Computed values

Task: estimate the scalar-relativistic PBE0 result for an isolated pair of neutral Fe and Sb atoms (lowest electronic state found, relative to the separate atoms) (remark: not checked against measurements).
Answer: potential energy of interaction with the atoms 1.3 Å apart 43.44 eV, potential energy of interaction with the atoms 1.4 Å apart 28.06 eV, potential energy of interaction with the atoms 1.5 Å apart 17.97 eV, potential energy of interaction with the atoms 1.6 Å apart 11.06 eV, potential energy of interaction with the atoms 1.8 Å apart 3.449 eV and potential energy of interaction with the atoms 2 Å apart 0.146 eV

Q: What does optB86b-vdW on r2SCAN geometries give for V_{N} (q = 0) in cubic N1 Ti1 (space group Fm-3m) (remark: not checked against measurements)?
A: The E_form vs. N2 is 2.93 eV.

Q: What does transition-state theory on PBE0-D3(BJ) give for the gas-phase reaction S(NEtMe)2 → S(NHMe)(NEtMe) + C2H4 (remark: not checked against measurements)?
A: The log10 of the high-pressure-limit unimolecular rate constant k∞ in s⁻¹ at 200 °C is -17.7, the log10 of the high-pressure-limit unimolecular rate constant k∞ in s⁻¹ at 300 °C is -12.3 and the log10 of the high-pressure-limit unimolecular rate constant k∞ in s⁻¹ at 400 °C is -8.5.

Task: estimate the PBE0-D3(BJ)//ωB97X-D3(BJ) result for the gas-phase dissociative ionization e⁻ + Ir(CO)(PF3) → Ir(PF3)⁺ + CO + 2 e⁻ (remark: not checked against measurements).
Answer: thermochemical threshold at 0 K 10.40 eV

Q: What does r2SCAN+rVV10 give for a Pca2_1 HfO2 (011) slab in vacuum (8 cation layers) (top and bottom surfaces each with 5 adsorbed H2O per 37 Å² cell, polar direction c) (remark: not checked against measurements; includes the effect of the field from its faces' net charge)?
A: The half the slab's total excess 2D stress along the 5.22 Å lattice vector (tensile positive) is -1.45 N/m, the excess in-plane normal force per unit width per face perpendicular to the 5.22 Å cell edge (positive in tension) is -2.77 N/m and the magnitude of the shear component of the excess stress per face along the 5.22 Å axis is 0.03 N/m.

Task: estimate the RPBE//r2SCAN+rVV10 result for the reaction OctPO3H2 → C8H18O3P* + H* (by C-H scission; OctPO3H2 = octylphosphonic acid) on clean Ru(0001) (1.57 nm² periodic slab model) (remark: not checked against measurements).
Answer: energy change from isolated reactants to adsorbed products, surface annealed 0.76 eV

Task: estimate the ωB97X-D3(BJ) result for an intermediate complex in the ligand exchange TaF5 + AlH3 → TaHF4 + AlH2F in the gas phase (singlet spin state, old bonds retained alongside the new).
Answer: entropy relative to the separated reactants at 298 K and 1 bar -143.1 J/(mol K), internuclear distance R(Ta–Al) of the additional bond between the two reactant fragments 2.96 Å, Mayer bond order of the additional Ta–Al bond between the two reactants 0.18 and sum of Hirshfeld charges on the atoms of the first reactant -0.03 e

Task: estimate the B2GP-PLYP-D3(BJ)//ωB97X-D3(BJ) result for the gas-phase dissociation SnHF2 → SnF2 + H (remark: not checked against measurements).
Answer: BDE at 0 K 0.68 eV

Q: What does r2SCAN meta-GGA give for a Ga atom (bonded to 4 O; to 5 O without the defect; 2.08 Å from the defect) at an O vacancy holding one H (charge -1; as H on metal; the missing O was bonded to 3 Ga; nearest metals Ga at 1.6 Å, In at 1.8 Å, Ga at 2.1 Å, Ga at 3.1 Å and Ga at 3.4 Å) in a-In-Ga-O (cation ratio In:Ga = 1:5) (remark: such values missed their lab check; a learned potential made the glass; metals trap two of the electrons, and in HSE06 such forms are almost never as stable as charge +1)?
A: The ⁷¹Ga quadrupolar coupling constant C_Q is -13.8 MHz and the quadrupole asymmetry parameter η is 0.67.

Task: estimate the a collision-limit estimate on PBE0-D3(BJ) result for the gas-phase reaction W(NH2)6 → W(NH2)5 + NH2 (remark: not checked against measurements).
Answer: upper limit of log10 k∞ (k∞ in s⁻¹) at 200 °C -3.1, upper limit of log10 k∞ (k∞ in s⁻¹) at 300 °C 0.9 and upper limit of log10 k∞ (k∞ in s⁻¹) at 400 °C 3.8

Q: What does ωB97X-D3(BJ) give for gaseous Rh(CO)(CNMe)⁻ (singlet, anion of: carbonyl(methyl isocyanide)rhodium)?
A: The ZPE is 1.483 eV.

Q: What does scalar-relativistic r2SCAN give for an isolated Ca⁰–Cu⁰ atom pair (energetically lowest electronic state obtained)?
A: The highest occupied molecular orbital (HOMO) energy at r = 1.1 Å is -2.77 eV, the highest occupied molecular orbital (HOMO) energy at r = 1.2 Å is -2.75 eV, the highest occupied molecular orbital (HOMO) energy at r = 1.3 Å is -2.70 eV, the highest occupied molecular orbital (HOMO) energy at r = 1.4 Å is -2.63 eV, the highest occupied molecular orbital (HOMO) energy at r = 1.5 Å is -2.53 eV and the highest occupied molecular orbital (HOMO) energy at r = 1.6 Å is -3.07 eV.

Q: What does DFT (PBEsol) give for Au3 cluster adsorbed on clean TaC(100) (most stable structure located, not reacted with the substrate) (remark: the same calculation in r2SCAN+rVV10 missed its lab check)?
A: The binding energy per atom relative to isolated adatoms (positive = bound) is 0.24 eV, the detachment energy of one atom to an isolated adatom is 0.52 eV, the energy per atom above the bulk-metal reference is 0.67 eV and the average binding energy per atom of the supported cluster, free-atom reference (positive = bound) is 3.06 eV.

Q: What does r2SCAN+rVV10 give for α-PbO2-like TiO2 with Hf occupying 6 of the Ti sites in 8 formula units (one quasi-random cell, stress-free, space group Pc) (remark: not checked against measurements; the α-PbO2-type cell's phonons weren't tested)?
A: The average bond length dav of Hf is 2.075 Å, the effective co-ordination number of hafnium is 5.8, the average bond length dav of Ti is 1.941 Å and the effective co-ordination number of titanium is 5.2.

Task: estimate the r2SCAN-D4//ωB97X-D3(BJ) result for the gas-phase ion-pair formation e⁻ + GeF4(thf) → GeF4⁻ + THF⁺ + e⁻ (thf: tetrahydrofuran) (remark: not checked against measurements).
Answer: thermochemical threshold at 0 K 8.00 eV

Q: What does ωB97M-V without VV10//ωB97X-D3(BJ) give for gaseous BMe(OH) (name: hydroxo(methyl)boron)?
A: The net dipole moment is 0.61 D.

Task: estimate the r2SCAN meta-GGA result for an In atom (bonded to 6 O; 3.94 Å from the defect) at interstitial H (charge -1; as H on metal; nearest metals Zn at 1.7 Å, Zn at 1.7 Å, In at 2.7 Å, In at 3.0 Å and Zn at 3.0 Å) in a-In-Zn-O (cation ratio In:Zn = 1:5) (remark: such values missed their lab check, which had only other elements; a learned potential made the glass; usually not the lowest form at this charge).
Answer: ¹¹⁵In C_Q 146 MHz and quadrupole asymmetry parameter η 0.81

Q: What does RPBE give for Si substituting for Ru at the coincidence interface of RuAl(110) with Si-terminated 3C-SiC(111) (1.64 nm² of interface per solute atom, surface cell ratio 13:20, relative rotation 16.1°, residual SiC strain 0.8% / -1.3%) (remark: the same calculation in r2SCAN missed its lab check; an idealized interface, with no sites tried inside the SiC; includes a transfer of charge that parted faces wouldn't have)?
A: The solute-induced change in the work of separation per solute atom in the Rice-Wang model, solute on the SiC side after fracture (negative = embrittling) is -0.40 eV.

Q: What does PBEsol (partly with r2SCAN force constants) + T-matrix and Boltzmann transport give for Gd_{In} in In1 P1 (neutral, defect concentration 1 × 10²⁰ cm⁻³) (remark: the same calculation in r2SCAN missed its lab check)?
A: The mode-averaged phonon-defect scattering rate at ν = 0.5 THz is 0.21 ns⁻¹, the mode-averaged phonon-defect scattering rate at ν = 1 THz is 8.2 ns⁻¹, the mode-averaged phonon-defect scattering rate at ν = 1.5 THz is 110 ns⁻¹, the mode-averaged phonon-defect scattering rate at ν = 2 THz is 42 ns⁻¹ and the mode-averaged phonon-defect scattering rate at ν = 3 THz is 2.4 ns⁻¹.

Task: estimate the ωB97M-V//ωB97X-D3(BJ) result for gaseous ReOCl2⁻ (singlet, anion of: dichlorooxorhenium).
Answer: Eel(S = 1) − Eel(S = 0) 0.21 eV

Q: What does ωB97M-V//ωB97X-D3(BJ) give for the gas-phase dissociation AsMe2(iPr)⁺ → AsMe2⁺ + iPr (remark: not checked against measurements)?
A: The energy change on dissociation at 0 K is 2.52 eV.

Q: What does r2SCAN meta-GGA give for N at the Σ9 (221)[1-10] symmetric tilt grain boundary in fcc Ir (one solute atom per 0.89 nm²) (remark: not checked against measurements)?
A: The solute segregation energy at the fracture surface, lowest-energy site of both surfaces, relative to an interstitial site in bulk Ir (negative means attraction to the surface) is -3.46 eV.

Q: What does HSE06 hybrid DFT give for KCu4S3 (space group P4/mmm) (r2SCAN structure)?
A: The product of bulk resistivity and electron mean free path for current along a, with constant mean free path is 22.2 ×10⁻¹⁶ Ω m², the ρ₀λ product along c (constant mean free path approximation) is 110 ×10⁻¹⁶ Ω m² and the ρλ product (constant mean free path, from the direction-averaged conductivity) is 30.2 ×10⁻¹⁶ Ω m².

Task: estimate the r2SCAN+rVV10 result for Mg-Hf co-doped wurtzite AlN with 16.7% Mg and 16.7% Hf on the cation sites (film orientation (0001), +2% biaxial strain, single quasi-random Al32Mg8Hf8N48 supercell, mono-domain) (remark: not checked against measurements).
Answer: piezoelectric tensor component e33 3.10 C/m2, piezoelectric tensor component e31 -0.64 C/m2, piezoelectric tensor component e15 -0.15 C/m2 and e31,f piezoelectric coefficient of a substrate-clamped film -2.75 C/m2

Q: What does DFT (PBEsol) give for rutile-phase TiO2 containing 2 La in place of Ti and 1 vacant O site per 16 formula units (lowest-energy configuration found, relaxed to zero stress, space group P1, parent rutile axes with a ≤ b) (remark: not checked against measurements; the rutile cell is partly reconstructed; the rutile cell can't hold a distortion that may lower it; undoped rutile TiO2 comes out much too soft; includes local shifts around the defects)?
A: The average polar shift of Ti in the a direction is 0.056 Å, the mean polar off-centring of titanium along the b axis is 0.047 Å, the site-averaged Ti polar displacement δc is 0.033 Å and the ionic polarisation using formal charges is 12.9 μC cm⁻².

Task: estimate the ωB97M-V//r2SCAN+rVV10 result for the reaction NH2* + H2O2 → OOH* + NH3 (surface group's replacement) on amorphous Si2N2O with 1.7 NH2, 3.4 OH and 3.4 NH per nm² (1.18 nm² cell) (remark: not checked against measurements; its edge-sharing tetrahedra may be unusually reactive; one patch of a glass that a learned potential made).
Answer: energy change on going from the separated reactants to the separated products -0.43 eV, reaction energy ΔE, separated reactants → adsorbed products (before desorption) -0.80 eV and energy cost of desorbing the gaseous product from the surface 0.37 eV

Task: estimate the r2SCAN + SOC result for tetragonal Co1 P1 Pd1 (space group P4/nmm) (r2SCAN-relaxed structure).
Answer: product of bulk resistivity and electron mean free path for current along a, with constant mean free path 34.5 ×10⁻¹⁶ Ω m², ρ₀λ product along c (constant mean free path approximation) 33.4 ×10⁻¹⁶ Ω m² and ρλ product (constant mean free path, from the direction-averaged conductivity) 34.1 ×10⁻¹⁶ Ω m²

Task: estimate the dielectric-dependent range-separated hybrid r2SCAN result for an adatom of Se on free-standing monolayer SnSe (puckered) (remark: one charge is never the lowest in HSE06 (negative U); such values missed their lab check).
Answer: (+/2+) defect level above the top of the valence band 0.21 eV, (+/2+) defect level below the bottom of the conduction band 1.98 eV, (+2/+1) transition level referenced to vacuum -4.87 eV, (0/+) defect level above the top of the valence band 0.04 eV, donor ionization energy (0/+) 2.15 eV and (+1/0) transition level referenced to vacuum -5.04 eV

Task: estimate the r2SCAN meta-GGA result for cleavage along a (111) plane doped with Ti at Al sites in cubic Al (space group Fm-3m) (1 Ti per 4 primitive in-plane unit cells (planar density 3.63 × 10¹⁴ cm⁻²), electrically neutral cell, fracture plane between layers initially 2.30 Å apart).
Answer: energy per unit area to pull the two half-crystals rigidly apart by 0.25 Å 0.160 J/m^2, energy per unit area to pull the two half-crystals rigidly apart by 0.45 Å 0.432 J/m^2, energy per unit area to pull the two half-crystals rigidly apart by 0.52 Å 0.538 J/m^2, energy per unit area to pull the two half-crystals rigidly apart by 0.65 Å 0.732 J/m^2, energy per unit area to pull the two half-crystals rigidly apart by 0.9 Å 1.068 J/m^2 and energy per unit area to pull the two half-crystals rigidly apart by 1.4 Å 1.551 J/m^2

Task: estimate the HSE06 hybrid DFT result for Re on Sn's site in rutile SnO2 (space group P42/mnm).
Answer: zero-phonon line for hole capture in charge state +1 1.76 eV, lattice relaxation energy for hole capture by the +1 charge state 0.78 eV, mean phonon energy of the q → q + 1 hole-capture transition with q = +1 86 meV, lower bound to the Huang-Rhys S factor for hole capture at a centre in charge state +1 9.0, classical hole capture barrier from the configuration coordinate diagram (initial charge +1) 0.31 eV and free-to-bound emission peak (radiative hole capture, initial q = +1) 0.98 eV

Q: What does r2SCAN-D4//ωB97X-D3(BJ) give for the dipolar dissociation (DD) channel e⁻ + SnH2(NH2)2 → [NH2]⁻ + [SnH2(NH2)]⁺ + e⁻ (gas phase) (remark: not checked against measurements)?
A: The thermochemical threshold at 0 K is 9.37 eV.

Q: What does r2SCAN on r2SCAN+rVV10 geometries give for a W atom (in Cl3W; bonded to 3 Cl, and to 2 Ru and 2 Al of the surface) of reacted WCl5 (split into Cl3W (on Al and Ru) and 2 × Cl (on Al and Ru)) on bare RuAl(110) (coverage 1.00 per nm²) (remark: other products may be lower)?
A: The ground-state QTAIM charge of W is 1.46 e, the W Bader charge (core-hole state, incl. hole charge) is 0.99 e and the adsorbate Bader electron gain in the core-hole state (overstates charge transfer) is 1.30.